Compound  Space group  Case  Functional  Result
SmRhBi intermetallic  F-43m  -  PBE  formation energy -0.71 eV per atom
TaNiB  Pnma  -  r2SCAN  shear modulus 187 GPa; elastic modulus 461 GPa
RbYMnTe3  Cmcm  -  r2SCAN+rVV10  calculated E_gap 1.74 eV
kesterite Cu2ZnGeS4  I-4  temperature: 300, doping: 20  a constant relaxation time in r2SCAN with spin-orbit coupling  constant-relaxation-time thermoelectric power for 10²⁰ electrons/cm³ at 300 K -88 μV/K; Seebeck coefficient at 300 K and a hole concentration of 10²⁰ cm⁻³ in the constant relaxation time approximation 200 μV/K